DFT results

clean Si(001)-(2×1) surface, ε$_{xx}$ = ε$_{yy}$ = −1.5%, reaction SiH2Cl2(g) → SiH2Cl* + Cl* (dissociative adsorption; the two halves go to the two atoms of one dimer) at whichever two nearby dimer atoms give the lowest path (bare Si and bare Si), 2.29 nm² slab cell; transition-state theory on rev-vdW-DF2//r2SCAN+rVV10 (remark: r2SCAN+rVV10 missed its lab check on barriers); log10 of the rate of crossing the barrier in s⁻¹ (from the gas at 1 Torr, per free site, 400 °C): 2.8; log10 of the rate of crossing the barrier in s⁻¹ (from the gas at 1 Torr, per free site, 600 °C): 2.4; log10 of the rate of crossing the barrier in s⁻¹ (from the gas at 1 Torr, per free site, 800 °C): 2.3; log10 of the rate of crossing the barrier in s⁻¹ (from the gas at 1 Torr, per free site, 1000 °C): 2.2; log10 of the rate constant of crossing the barrier in s⁻¹ (from the adsorbed state, 400 °C): 11.1; log10 of the rate constant of crossing the barrier in s⁻¹ (from the adsorbed state, 600 °C): 11.3
low-cristobalite SiO$_2$(101) carrying 4.9 single (Q³) SiOH groups per 100 Å², reaction O-InMe2* + H → O-InMe(CH2)* + H2 (hydrogen abstraction by a radical; following O-H* + InMe3 → O-InMe2* + CH4; the grafted In is bonded to one O and one OH of the surface), periodic cell with a 1.63 nm² cross section; transition-state theory on rev-vdW-DF2//r2SCAN+rVV10 (remark: not checked against measurements); log10 of the rate of crossing the barrier in s⁻¹ (from the gas at 1 Torr, per free site, 100 °C): 4.6; log10 of the rate of crossing the barrier in s⁻¹ (from the gas at 1 Torr, per free site, 200 °C): 4.8; log10 of the rate of crossing the barrier in s⁻¹ (from the gas at 1 Torr, per free site, 300 °C): 5.0; log10 of the rate of crossing the barrier in s⁻¹ (from the gas at 1 Torr, per free site, 400 °C): 5.2
H-terminated Si(001)-(2×1), reaction Si2H6(g) + H* → SiH3* + SiH4(g) (exchange with a surface group; the molecule's Si atom gives one of its own H atoms to the leaving group, and takes the surface's) at a surface Ge atom next to Si, 2.36 nm² slab cell; transition-state theory on rev-vdW-DF2//r2SCAN+rVV10 (remark: not checked against measurements; a higher saddle may lie on the way); log10 of the rate of crossing the barrier in s⁻¹ (from the gas at 1 Torr, per free site, 400 °C): -8.0; log10 of the rate of crossing the barrier in s⁻¹ (from the gas at 1 Torr, per free site, 600 °C): -5.4; log10 of the rate of crossing the barrier in s⁻¹ (from the gas at 1 Torr, per free site, 800 °C): -3.7; log10 of the rate of crossing the barrier in s⁻¹ (from the gas at 1 Torr, per free site, 1000 °C): -2.6; log10 of the rate constant of crossing the barrier in s⁻¹ (from the adsorbed state, 400 °C): 0.3; log10 of the rate constant of crossing the barrier in s⁻¹ (from the adsorbed state, 600 °C): 3.2
F/NH-terminated β-Si$_3$N$_4$(0001) (6.0 F/nm², 6.0 NH/nm²), etch step (*N)2(*NH)SiF + CH3F(g) → (*N)2SiF2 + *NH(CH3) (CH3F breaking the Si-N back bond (to *NH)), periodic slab with a lateral area of 1.50 nm²; transition-state theory on HSE06-D3(BJ)//r2SCAN+rVV10 (remark: r2SCAN+rVV10 missed its lab check on barriers; a lower path may exist); log10 of the rate of crossing the barrier in s⁻¹ (from the gas at 1 Torr, per free site, 25 °C): -61.6; log10 of the rate of crossing the barrier in s⁻¹ (from the gas at 1 Torr, per free site, 250 °C): -34.6; log10 of the rate of crossing the barrier in s⁻¹ (from the gas at 1 Torr, per free site, 600 °C): -20.0; log10 of the rate constant of crossing the barrier in s⁻¹ (from the adsorbed state, 25 °C): -56.4; log10 of the rate constant of crossing the barrier in s⁻¹ (from the adsorbed state, 250 °C): -27.6; log10 of the rate constant of crossing the barrier in s⁻¹ (from the adsorbed state, 600 °C): -12.2